Calculated properties

With HSE06 hybrid DFT, we obtain for La on W's site in free-standing monolayer 2H-WSe2 (remark: a lower bound, as the guest's own compounds aren't counted; not checked against measurements) a formation energy when neutral (W-rich, with La from double-hcp La) of 1.28 eV and a formation energy when neutral (Se-rich, with La from double-hcp La) of -0.66 eV.
Calculations on Bi substitutional at the Mo site of freestanding single-layer 2H-MoS₂ with rev-vdW-DF2 (remark: a lower bound, as the guest's own compounds aren't counted; not checked against measurements) yield a formation energy when neutral (Mo-rich, with Bi from solid Bi) of 6.24 eV and a formation energy when neutral (S-rich, with Bi from solid Bi) of 3.56 eV.
With rev-vdW-DF2, we obtain for freestanding monolayer 2H-WS₂ with CH₂ at the S site (remark: a lower bound, as the guest's own compounds aren't counted; not checked against measurements) a formation energy when neutral (W-rich, with C from graphite and H from H2 gas) of 0.86 eV and a formation energy when neutral (S-rich, with C from graphite and H from H2 gas) of 2.10 eV.
Calculations on Te_ad on free-standing ML 2H-MoTe₂ with HSE06 hybrid DFT (remark: not checked against measurements) yield a formation energy when neutral (from solid Te) of 1.12 eV, a formation energy when neutral (Mo-rich) of 1.62 eV and a formation energy when neutral (Te-rich) of 1.12 eV.